Computed values

Task: estimate the r2SCAN on r2SCAN+rVV10 geometries result for the reaction Si-Si + HCl → Si-Cl + H-Si of one molecule with one Si-Si bond in Si-rich a-SiN:H with 13 at.% H (Si52N56H16 model) (for a typical Si–Si bond of 2.44 Å, with 3 N and 1 Si neighbors on the attacked atom and 3 N and 1 Si on the leaving atom, whose other bonds make angles of 90°, 114° and 119° with this bond) (remark: not checked against measurements; the glass is a bond-switching model).
Answer: energy of the molecule beside the bond before it reacts (relative to the free gas and the empty glass) 4.19 eV